Calculated properties

- non-crystalline In–Ga–Zn oxide with [In]:[Ga]:[Zn] = 1:4:1, O atom (bonded to 1 In, 1 Ga and 1 Zn; 3.45 Å from the defect) at an O vacancy (charge 0; the missing O was bonded to 3 Ga; nearest metals Ga at 1.4 Å, Ga at 1.7 Å, Ga at 2.4 Å, Ga at 3.5 Å and In at 3.6 Å): HSE06 on r²SCAN geometries (remark: such values missed their lab check; a learned potential made the glass) ¹⁷O C_Q 5.62 MHz
- NH3* + Br* → NH2* + HBr* step on the (100) surface of HfN with mixed Hf/N termination: rev-vdW-DF2 (remark: this method missed its lab check; freeing the products takes more than this barrier; only an estimate, as no saddle converged; a reactant or product has no intact minimum) E_TS − E_IS, with the reactants adsorbed separately as the initial state 2.11 eV
- oxygen vacancy (V_O) close to the interface between amorphous HfO2 and amorphous Al2O3, 1.9 Å deep in the a-HfO2 layer measured from interface 1, bonded to 3 Hf: HSE06 hybrid DFT (remark: one site in one model; the defect moves or rebonds away from this site) total spin magnetization in charge state +2 0.00 μ_B, shortest Hf-Hf distance across the vacancy in charge state +2 3.25 Å
- luzonite Ga0.75Al0.25As (space group P-43m, no. 215), Cr interstitial defect (Cr_i), ordered alloy, chemical potentials referenced to the elemental phases: rev-vdW-DF2 with HSE06 band edges (remark: a lower state may be missing; not checked against measurements) formation energy (E_F = E_g/2) 2.41 eV, preferred defect charge q with the electron chemical potential at mid-gap 1 e
- non-crystalline In–Ga–Zn oxide with [In]:[Ga]:[Zn] = 5:1:3, O atom (bonded to 4 In; 3.38 Å from the defect) at an O vacancy (charge +2; the missing O was bonded to 2 In and 1 Ga; nearest metals In at 1.4 Å, In at 2.5 Å, Zn at 2.9 Å, Ga at 3.0 Å and Zn at 3.3 Å): HSE06 on r²SCAN geometries (remark: such values missed their lab check; a learned potential made the glass; includes a lasting rearrangement of the glass; the sign means little, as η is near 1) ¹⁷O C_Q -1.08 MHz
- ZrO2 (polar orthorhombic, No. 29) doped with Ba and W on 6.25% and 6.25% of the cation sites respectively, no applied stress, one quasirandom Zr28Ba2W2O64 supercell, single-domain homogeneous reversal by way of the T phase (P4_2/nmc): r²SCAN+rVV10 (remark: the tetragonal structure is distorted) mean anion shift relative to the cation sublattice 0.442 Å, path-averaged dynamical charge of the anion -1.96 e
- baddeleyite-type hafnium oxide, Si at the Hf position paired with Lu at the Hf position (Si_Hf–Lu_Hf), charge 0, spin 1/2, about C1 symmetry, nucleus: O with 3 Hf at 2.05 to 2.12 Å, 2.72 Å from the atom with the most spin: r²SCAN on HSE06 geometries (remark: a lower, rearranged state exists; in a test radical the isotropic part was over 25% off the all-electron value) ¹⁷O isotropic hyperfine coupling constant -4.55 MHz, anisotropic ¹⁷O hyperfine coupling constant b (A∥ = a + 2b) -3.33 MHz
- rock-salt magnesium oxide, H interstitial defect paired with N at the O position (H_i–N_O), charge +1, Cs but nearly C3v symmetry, local vibrational mode: the 2nd highest of 3, a bend or wag of H across its bond to N: r2SCAN meta-GGA Δω_harm (H→D at the defect) -317.0 1/cm, harmonic frequency ratio r = ω(H)/ω(D) for deuterium substitution of the defect's hydrogen 1.369, isotope shift of the harmonic wavenumber (²⁶Mg in place of ²⁴Mg at a Mg 1.88 Å from the defect's H) -1.5 cm-1
- polar orthorhombic (Pca21) Hf0.5Zr0.5O2 with Er on 6.25% of the cation sites and compensating vacancies on 1.56% of the O sites, (001) film, 0% biaxial strain, Hf15Zr15Er2O63 SQS cell, homogeneous polarization switching with polar and spacer layers interchanged: r²SCAN+rVV10 (remark: not checked against measurements) ferroelectric switching energy barrier 50.4 meV per formula unit, energy difference between the reversed and initial states at fixed dopant positions 16.2 meV per formula unit, P_sp (half the switching charge along c) 48.9 μC cm⁻²
- gas-phase ion-pair formation e⁻ + Mo(NMe2)2 → Mo(NMe2)⁻ + NMe2⁺ (rearranged) + e⁻: CCSD(T)//ωB97X-D3(BJ) (remark: not checked against measurements) 0 K thermochemical limit for the reaction 8.39 eV
- titanium carbide (space group Fm-3m, no. 225), N interstitial migration, stable site: N on an C site with the C kicked out, topmost saddle of the 3D hopping network, N next to 1 C: r2SCAN meta-GGA N Bader charge -1.36 e, Bader atomic volume of nitrogen 7.8 Å^3
- the gas-phase protolysis PtHF5 + H2 → PtH2F4 + HF: CCSD(T)//ωB97X-D3(BJ) (remark: the same calculation in ωB97M-V missed its lab check on transition metals' reaction enthalpies; a large T1 diagnostic; a species has a lower, rearranged form; strong spin-orbit coupling is left out) 298 K reaction enthalpy -521.8 kJ/mol
- Si–O bond cleavage in Si(OSiH3)(OH)F-OSiH3 (SiO2 cluster model) by HF2⁻ and NH4⁺ in aqueous solution, 3 more waters included explicitly, 1 mol dm⁻³ etchant with its components already associated, proceeds associatively: ωB97M-V/SMD//B3LYP-D4 (remark: this method missed its lab check) ΔE‡_elec(gas) contribution to ΔG‡ (25 °C) -41.7 kJ/mol, continuum solvation contribution to the Gibbs energy of activation at 25 °C 12.2 kJ/mol, ZPE contribution to ΔG‡ at 25 °C 12.4 kJ/mol, thermal correction to ΔH‡ at 25 °C (ZPE not included) -2.3 kJ/mol, ΔG‡ − ΔH‡ at 25 °C (entropic term, −TΔS‡) 60.3 kJ/mol
- non-crystalline In–Ga–Zn oxide with [In]:[Ga]:[Zn] = 2:1:1, O atom (bonded to 1 In and 3 Ga; 3.03 Å from the defect) at an O vacancy with one H 2.1 Å away (charge -1; as H on metal; the missing O was bonded to 2 Ga and 1 Zn; the metals nearest to the vacant site are Ga at 1.6 Å, Zn at 1.9 Å, Ga at 1.9 Å, Ga at 2.7 Å and Zn at 3.4 Å): r2SCAN meta-GGA (remark: such values missed their lab check; a learned potential made the glass; it may ionize in a larger cell; metals trap two of the electrons, and in HSE06 such forms are almost never as stable as charge +1) ¹⁷O C_Q -1.73 MHz, quadrupolar asymmetry parameter η_Q 0.73
- Cu(dmap)2 adsorbed on Al/Cu-terminated η2-CuAl(001) (axes b < c < a), dmap: 1-dimethylamino-2-propoxide: rev-vdW-DF2 internal C-O bond length of the adsorbate 1.41 Å, longest C–N bond in the adsorbed species 1.50 Å, internal Cu-N bond length of the adsorbate 2.20 Å
- O3(a) → O2(a) + O(a) on the Ru(0001) surface with a preadsorbed oxygen density of 9.8 atoms/nm², 1.02 nm² surface supercell: RPBE//rev-vdW-DF2 (remark: any barrier to entering the layer is left out; no saddle was found on the path) E_a,app along the proposed path (gas-phase reactant as reference) -1.53 eV
- zircon-type hafnium silicate, H interstitial defect paired with Al at the Si position (H_i–Al_Si), defect charge +1, electron spin 1/2, point symmetry ~C1: HSE06 hybrid DFT total spin population on the Al atoms 0.00 electrons, total spin population on the H atoms 0.00 electrons, total spin population on the Hf atoms -0.02 electrons, total spin population on the O atoms 1.02 electrons, total spin population on the Si atoms 0.00 electrons
- conversion of H2O2 and Si(OH)3(OGeF3) to GeF3(OOH) and Si(OH)4 in an aqueous medium, in pure water, 1 M undissociated molecules, continuum solvation only: r²SCAN-D4/SMD//B3LYP-D4 (remark: checked against only a few measurements) reaction Gibbs energy Δ_rG at 25 °C 21.3 kJ/mol
- Cu2O (space group Pn-3m), Rh on Cu's site: HSE06 hybrid DFT most positive stable charge 1 e, minimum stable charge state -1 e
- aqueous cleavage of the Si-O bond of SiH(SiH3)2-OH (a cluster model of silicon) by water (helped by H3PO4), extra explicit waters: 3, etchant: 1 M, mechanism: associative: LC-ωPBE-D3(BJ)/SMD//B3LYP-D4 (remark: this method missed its lab check) Gibbs free energy of the reactant complex relative to the separated reactants at 25 °C 10.7 kJ/mol, ΔG_TS1 referenced to the separate reactants (Si–O bond making and H transfer, T = 25 °C) 57.6 kJ/mol, relative Gibbs energy of the intermediate adduct (25 °C, separated reactants taken as zero) 57.1 kJ/mol, ΔG_PC relative to isolated reactants (T = 25 °C) 18.1 kJ/mol
- zinc-blende gallium arsenide, Be at the Ga position paired with antisite As on the Ga sublattice (Be_Ga–As_Ga), charge 0, Cs symmetry, local vibrational mode: the 2nd highest of 3: PBEsol at r²SCAN's lattice harmonic vibrational frequency (64-site supercell, single k-point) 505 1/cm
- bare rutile TiO2(110), ordered monolayer of the thiol C7H8S (R-SH → RS* + H*, R = benzyl, H* on a surface anion), 2.61 molecules per nm², 1 per cell: optB88-vdW on rev-vdW-DF2 geometries (remark: this kind of calculation missed its lab check; sensitive to the slab's thickness; such changes were mostly too negative) work function change upon coating (vacuum level shift, no band bending) -0.58 eV
- thermal ALD of Cu on Cu(111) from Cu(hfac)2, then O2, then H2, doses: 10 Pa for 2 s then 100 Pa for 10 s then 100 Pa for 10 s, with 5 s purges, hfac: hexafluoroacetylacetonate: a mean-field microkinetic model on rev-vdW-DF2 (worse than guessing on published processes) (remark: this model missed its lab check; the precursor already loosens a ligand as it lands; the model has no sink for the precursor's carbon, so any that stays limits growth; saturation is unsure, as dense layers rebuild the surface; no growth of Cu, with solid C favoured; that may be false, as this functional puts deposition too far uphill) net growth per cycle (GPC) of Cu at 100 °C 0.00 atoms/nm²
- [GeOF(OH)]²⁻ dissolved in water, trig. pyramidal, 2S + 1 = 1: ωB97M-V/SMD//B3LYP-D4 with no outer waters IAO net charge q(Ge) 0.65 e, IAO-derived charge of ligand F -0.73 e, IAO-derived charge on the oxo (=O) ligand -1.30 e, IAO charge on the hydroxide ligand -0.63 e, net atomic charge of the most positive H from IAO population analysis 0.363 e
- silicon (space group Fd-3m, no. 227), Zr substituting for Si at the 90° Shockley partial, Burgers vector 1/6⟨112⟩, line along ⟨110⟩, glide plane (111), core structure: glide set, with the double-period reconstruction, one defect per 15.4 Å of line: HSE06 on r²SCAN geometries (remark: not checked against measurements) stable q (core site, E_F − E_V = E_g/2) 0.00 e, stable q (bulk site, E_F − E_V = E_g/2) 0.00 e
- amorphous In-Ga oxide (In:Ga = 1:1), O atom (bonded to 2 In and 1 Ga at 1.84 to 2.12 Å), defect-free, quenched sample 6: r2SCAN meta-GGA (remark: such values missed their lab check; a learned potential made the glass) ¹⁷O C_Q 5.20 MHz, quadrupolar asymmetry parameter η_Q 0.39
- rhodium aluminide (space group Pm-3m, no. 221), vacancy-mediated Co diffusion, replacing rhodium, with a rhodium-site vacancy as its partner: optB86b-vdW on r²SCAN geometries magnetic moment of Co in the lowest-energy state 0 μ_B
- H-terminated Si0.5Ge0.5(100)-(2×1) (one H per dimer atom), C atom (in C6H18N3Sn; bonded to 3 H and N; one of 6 alike) of the adsorbed product of the step Si-H* + Sn(NMe2)4 → Si-Sn(NMe2)3* + HNMe2, surface coverage 0.82 nm⁻²: r²SCAN ΔSCF on r²SCAN+rVV10 geometries (remark: not checked against measurements; one random arrangement of the alloy; the product may have lower forms) C 1s CLS w.r.t. C coordinated to 3 H and 1 N in a free Sn(NMe2)4 molecule -1.13 eV, C 1s core-level shift in the initial-state approximation, referenced to C bonded to 3 H and N in gaseous tetrakis(dimethylamino)tin 0.03 eV, screening contribution to the C 1s binding-energy shift relative to C bonded to 3 H and N in tetrakis(dimethylamido)tin vapour -1.16 eV
- amorphous In-Ga-Zn oxide (In:Ga:Zn = 2:1:3), Zn atom (bonded to 4 O; 3.13 Å from the defect) at an O vacancy holding one H (charge -1; as H on metal; the missing O was bonded to 1 In and 3 Zn; nearest metals In at 1.6 Å, Zn at 2.0 Å, Zn at 2.0 Å, Zn at 2.2 Å and Zn at 3.1 Å): HSE06 on r²SCAN geometries (remark: such values missed their lab check; a learned potential made the glass; it may ionize in a larger cell; metals trap two of the electrons, and in HSE06 such forms are almost never as stable as charge +1) zinc-67 quadrupolar coupling C_Q 18.1 MHz
- argutite (germanium dioxide), Mo at the Ge position (Mo_Ge), net magnetization 2 μB (q = 0), 3 μB (q = -1): HISS + one-dimensional multiphonon theory with HSE06 coupling (remark: other routes probably dominate; such values missed their lab check badly, and real capture can be far faster) direct multiphonon electron capture cross-section at 300 K, charge state 0 1.1e-22 cm²
- ruthenium aluminide (space group Pm-3m, no. 221), randomly distributed substitutional P on Al sites, concentration 24% on the aluminum sublattice, 11.8 per 100 sites overall: LDA on PBEsol geometries DOS at E_F 0.49 states/(eV atom)
- bare W(110) surface, C atom (bonded to 3 H and C; one of 4 alike) of intact adsorbed SiH3(NiPr2), surface coverage 0.88 nm⁻²: r²SCAN on r²SCAN+rVV10 geometries (remark: partly dissociated, with a bond stretched by over 18%; at best metastable, as a reacted form is lower) Bader atomic charge q(C) in the electronic ground state 0.06 e, initial-state C 1s CLS range over like atoms (max − min) 0.13 eV